First-principles data

Calculations on LaBiSe [P4/nmm] with r2SCAN+rVV10 yield an atomic volume of 29.3 Å^3/atom.